crystal, symmetry, system, functional, result
orthorhombic SrBaSb2O4Cl2, "Amm2, No. 38", -, GAM, volume 21.2 Å³ per atom
half-Heusler HfPdSn, F-43m, at 1.5 GPa, r2SCAN meta-GGA, theoretical band gap 0.50 eV
tetragonal AlFe3Si2, "P4/mmm, No. 123", -, mBEEF, density of states within about 0.4 eV of the Fermi level 0.473 states/eV per atom
trigonal Zn2Cu2MgSr, "P-3m1, No. 164", -, r2SCAN meta-GGA, phonon-limited resistivity at 300 K 8.6 μΩ cm